Simulation summary

MACE-MPA-0 (machine-learned potential) run on Cr7Ga (space group I4/mmm) finished: elastic constant C44 = 112.6 GPa, Poisson's ratio (Hill average) = 0.243, longitudinal speed of sound in a polycrystal = 6.866 km/s, transverse speed of sound in a polycrystal = 3.999 km/s, elastic Debye temperature = 574.4 K
PET-MAD-S 1.6 (machine-learned potential) run on Ti₂Se (space group P6₃/mmc) finished: elastic constant C44 = 83.35 GPa, Poisson's ratio (Hill average) = 0.245, longitudinal speed of sound in a polycrystal = 6.099 km/s, transverse speed of sound in a polycrystal = 3.542 km/s, elastic Debye temperature = 451.3 K
MACE-MPA-0 (machine-learned potential) run on Np₂Pt₂Sn (space group P4/mbm) finished: elastic constant C44 = 36.04 GPa, Poisson's ratio (Hill average) = 0.368, longitudinal speed of sound in a polycrystal = 3.215 km/s, transverse speed of sound in a polycrystal = 1.470 km/s, elastic Debye temperature = 174.8 K
MACE-MPA-0 (machine-learned potential) run on PdNiSn (space group P-62m) finished: elastic constant C44 = 54.29 GPa, Poisson's ratio (Hill average) = 0.377, longitudinal speed of sound in a polycrystal = 4.377 km/s, transverse speed of sound in a polycrystal = 1.944 km/s, elastic Debye temperature = 259.9 K
SevenNet-l3i5 (machine-learned potential) run on LaIn₂ (space group Cmmm), fixed CeIn₂ cell finished: elastic constant C44 = 21.95 GPa, Poisson's ratio (Hill average) = 0.387, longitudinal speed of sound in a polycrystal = 3.311 km/s, transverse speed of sound in a polycrystal = 1.420 km/s, elastic Debye temperature = 160.9 K
SevenNet-0 (machine-learned potential) run on Ru₂PtGa₃ (space group P4/mmm) finished: elastic constant C44 = 36.46 GPa, Poisson's ratio (Hill average) = 0.414, longitudinal speed of sound in a polycrystal = 4.359 km/s, transverse speed of sound in a polycrystal = 1.673 km/s, elastic Debye temperature = 231.7 K
MACE-MPA-0 (machine-learned potential) run on K₅AuAs₂ (space group R3̄m) finished: elastic constant C44 = 3.73 GPa, Poisson's ratio (Hill average) = 0.327, longitudinal speed of sound in a polycrystal = 2.788 km/s, transverse speed of sound in a polycrystal = 1.413 km/s, elastic Debye temperature = 148.1 K
MACE-MPA-0 (machine-learned potential) run on Sc₂AsBi (space group P4/mmm) finished: elastic constant C44 = 34.79 GPa, Poisson's ratio (Hill average) = 0.244, longitudinal speed of sound in a polycrystal = 4.450 km/s, transverse speed of sound in a polycrystal = 2.591 km/s, elastic Debye temperature = 296.2 K
vdW-DF-C09 run on SrY2H8 (space group P4/mmm) finished: elastic constant C44 = 23.50 GPa, Poisson's ratio (Hill average) = 0.233, longitudinal speed of sound in a polycrystal = 5.259 km/s, transverse speed of sound in a polycrystal = 3.104 km/s, elastic Debye temperature = 421.0 K
SevenNet-l3i5 (machine-learned potential) run on PbCa₂NP (space group P4/mmm) finished: elastic constant C44 = 16.48 GPa, Poisson's ratio (Hill average) = 0.287, longitudinal speed of sound in a polycrystal = 4.318 km/s, transverse speed of sound in a polycrystal = 2.362 km/s, elastic Debye temperature = 279.8 K
MACE-MPA-0 (machine-learned potential) run on Ba₃PbSn₂O₉ (space group P3̄m1) finished: elastic constant C44 = 75.75 GPa, Poisson's ratio (Hill average) = 0.256, longitudinal speed of sound in a polycrystal = 5.510 km/s, transverse speed of sound in a polycrystal = 3.155 km/s, elastic Debye temperature = 420.9 K
SevenNet-0 (machine-learned potential) run on YCu₂Ga₂ (space group P4/nmm) finished: elastic constant C44 = 24.39 GPa, Poisson's ratio (Hill average) = 0.404, longitudinal speed of sound in a polycrystal = 4.187 km/s, transverse speed of sound in a polycrystal = 1.679 km/s, elastic Debye temperature = 219.3 K